1. a free-standing (100) film of 6 cation layers cut from non-polar orthorhombic (Pbcn) ZrO2, indexed on a 5.0 × 5.6 × 5.2 Å cell, with 1 × (O replaced by NH) on each face per 29 Å² cell: r2SCAN+rVV10 (remark: not checked against measurements; the Pbcn crystal isn't quite a minimum; it may have no barrier to the lower form; only metastable) mean bond length of N bound to 4 cations (at the surface) 2.17 Å, mean Bader charge of N bound to 4 cations (at the surface) -1.71 e, mean bond length of O bound to 2 cations (at the surface) 2.01 Å, mean Bader charge of O bound to 2 cations (at the surface) -1.26 e, mean bond length of O bound to 3 cations (at the surface) 2.14 Å, mean Bader charge of O bound to 3 cations (at the surface) -1.36 e